Simulation summary

* SrTiO3 (P63/mmc), +1.2% biaxial strain in the (0001) plane: DFT (PBEsol) a-axis lattice constant 5.616 angstrom, c lattice constant 13.60 angstrom, ρ_calc 4.923 g/cc, average nearest-neighbor distance 2.081 angstrom, minimum first-shell distance around Ti 1.902 angstrom, longest Ti–X distance (X = first-shell neighbor) 2.010 angstrom; vs expt.: unstrained SrTiO3 (isometric, Pm-3m): density 5.13 g/cm³ (single crystal)
* Sc3Zn2InO8 (Cm), +1.5% equibiaxial strain in (010): DFT (PBE) a-axis lattice constant 18.14 angstrom, cell parameter along the b axis 3.364 angstrom, c lattice constant 6.034 angstrom, ρ_calc 4.612 g/cc, average nearest-neighbor distance 2.055 angstrom, minimum first-shell distance around Zn 2.006 angstrom